Computed values

Formula & Symmetry & Functional & Remark & Formation energy per atom [eV/atom] & expt. \\
\hline
Sc2Ge2Se3S2 & P-3m1 & rev-vdW-DF2 & - & -1.11 & - \\
beta-ZrSi & - & PBE & doubtful: it includes the strain energy of another functional's geometry & -0.94 & ZrSi (phase not stated): formation enthalpy -155 kJ/mol (298 K) \\